Simulation summary

Cu₃PS₄ in Pmc2₁ was studied in GGA-PBE (remark: doubtful: it includes the strain energy of another functional's geometry), where its total energy with respect to the Pmn21-ordered phase equals 108.9 meV atom⁻¹. Within GGA-PBEsol, ordered Hf₀.₅Ti₀.₅O₂ in Pmma (Pmma ordering, 100% unlike pairs) is found to have a total energy with respect to the Pmn21-ordered phase of 7.789 meV atom⁻¹. ordered Mg₀.₂₅Zn₀.₇₅S in Pm (Pm ordering, 42% unlike pairs) was studied in PBE+D4 (remark: doubtful: it includes the strain energy of another functional's geometry), where its total energy with respect to the Pmn21-ordered phase equals 5.710 meV atom⁻¹. MnFeP₂ (manganese iron phosphide) in Cc was studied in AM05 (remark: doubtful: it includes the strain energy of another functional's geometry), where its total energy with respect to the Pmn21-ordered phase equals 13.63 meV atom⁻¹. Sn2SSe in P21/c was studied in PET-MAD-S 1.6 (machine-learned potential) (remark: doubtful: it relaxed to a cell whose proportions differ from the given one's by over 8%), where its total energy with respect to the Pmn21-ordered phase equals -1.135 meV atom⁻¹. ordered GeS₀.₅Se₀.₅ in Pmc2₁ was studied in rVV10, where its total energy with respect to the Pmn21-ordered phase equals 0.357 meV atom⁻¹. Within PET-OMat-S+D3(BJ) (machine-learned potential), LiGaS₂ (lithium gallium sulfide) in Fdd2 is found to have a total energy with respect to the Pmn21-ordered phase of -92.39 meV atom⁻¹. ordered Sn₀.₅Si₀.₅O₂ in Cmmm (Pm ordering, 67% unlike pairs) was studied in SevenNet-l3i5 (machine-learned potential), where its total energy with respect to the Pmn21-ordered phase equals -14.93 meV atom⁻¹.